Computed values

Formula  Space group  System  Theory  Typical nearest-neighbor distance d(Nb–Nb) [Å]  Typical interatomic distance from niobium to the closest copper atom [Å]  Typical interatomic distance from niobium to the closest aluminum atom [Å]  Typical nearest-neighbor distance d(Cu–Cu) [Å]  Typical interatomic distance from copper to the closest aluminum atom [Å]  Typical nearest-neighbor distance d(Al–Al) [Å]
copper dialuminide (CuAl2)  #140  randomly placed Nb atoms on Al sites, 11.9 per 100 lattice sites, or 18% of the Al sites  DFT-PBEsol  2.88  2.66  2.72  2.39  2.47  2.73